{"formula": "Sc2V3O8", "sg": "C2/m", "xc": "r2SCAN", "bulk modulus B [GPa]": 189}
{"formula": "Li2NiSn2", "sg": "I4_1/amd", "xc": "r2SCAN", "bulk modulus B [GPa]": 63}
{"formula": "SmLu3", "sg": "P6_3/mmc", "xc": "r2SCAN", "bulk modulus B [GPa]": 44}
{"formula": "CsNiAsO4", "sg": "R-3", "xc": "r²SCAN+U", "bulk modulus B [GPa]": 51}
{"formula": "VFeAs2", "sg": "P2_1/m", "xc": "r2SCAN", "bulk modulus B [GPa]": 96}
{"formula": "CuAlTeS", "sg": "Cc", "xc": "r²SCAN+rVV10", "bulk modulus B [GPa]": 72}
{"formula": "InZr4N3", "sg": "P6_3/mmc", "xc": "r2SCAN", "bulk modulus B [GPa]": 184}
{"formula": "BaZn2O3", "sg": "Immm", "xc": "r²SCAN+rVV10", "bulk modulus B [GPa]": 133}
{"formula": "CdTi6N4", "sg": "Cmcm", "xc": "r²SCAN+rVV10", "bulk modulus B [GPa]": 208}
{"formula": "ordered Mg0.5Cd0.25Zn0.25O", "sg": "I-42m", "xc": "r²SCAN+rVV10", "bulk modulus B [GPa]": 128}
{"formula": "Cu6GaO8", "sg": "Fm-3m", "xc": "r2SCAN", "bulk modulus B [GPa]": 156}
{"formula": "YMgFe4", "sg": "F-43m", "xc": "r2SCAN", "bulk modulus B [GPa]": 95}
{"formula": "Ge3As2Te6", "sg": "R-3m", "xc": "r²SCAN+rVV10", "bulk modulus B [GPa]": 41}
{"formula": "PrTh", "sg": "R-3m", "xc": "r²SCAN+D4", "bulk modulus B [GPa]": 43}
{"formula": "Pb2InI5", "sg": "I4/mcm", "xc": "r²SCAN+rVV10", "bulk modulus B [GPa]": 21}
{"formula": "La2PbHO", "sg": "I-4m2", "xc": "r²SCAN+rVV10", "bulk modulus B [GPa]": 70}
{"formula": "SrPd4Al8", "sg": "I4/mmm", "xc": "r²SCAN+rVV10", "bulk modulus B [GPa]": 122}
{"formula": "NiMnSc2O6", "sg": "P2_1/c", "xc": "r²SCAN+U", "bulk modulus B [GPa]": 201}
{"formula": "Hf2SiAs3", "sg": "P-4m2", "xc": "r²SCAN+rVV10", "bulk modulus B [GPa]": 127}
{"formula": "delta-LiV2O5", "sg": "Cmcm", "xc": "r2SCAN", "bulk modulus B [GPa]": 78}
{"formula": "TaNbN", "sg": "P4/nmm", "xc": "r2SCAN", "bulk modulus B [GPa]": 272}
{"formula": "CaMgCu4", "sg": "F-43m", "xc": "r2SCAN", "bulk modulus B [GPa]": 86}
{"formula": "CrGeSbO6", "sg": "P4_2nm", "xc": "r²SCAN+U+rVV10", "bulk modulus B [GPa]": 239}
{"formula": "Y3Ti5N8", "sg": "R-3m", "xc": "r2SCAN", "bulk modulus B [GPa]": 236}
{"formula": "YAlGeO5", "sg": "Pbam", "xc": "r2SCAN", "bulk modulus B [GPa]": 198}
{"formula": "NaSbTe2", "sg": "R-3m", "xc": "r²SCAN+rVV10", "bulk modulus B [GPa]": 34}
{"formula": "Ti5Al2", "sg": "C2/m", "xc": "r2SCAN", "bulk modulus B [GPa]": 111}
{"formula": "Cs2BiSb2", "sg": "Fmmm", "xc": "r²SCAN+rVV10", "bulk modulus B [GPa]": 10}
{"formula": "Ag16Cu8RuP7Se32", "sg": "P1", "xc": "r2SCAN", "bulk modulus B [GPa]": 41}
{"formula": "Li2Se2", "sg": "P-1", "xc": "r²SCAN+rVV10", "bulk modulus B [GPa]": 31}
{"formula": "Sr4IrO6", "sg": "R-3c", "xc": "r2SCAN", "bulk modulus B [GPa]": 106}
{"formula": "CdIn4Sb4S", "sg": "Cm", "xc": "r²SCAN+rVV10", "bulk modulus B [GPa]": 47}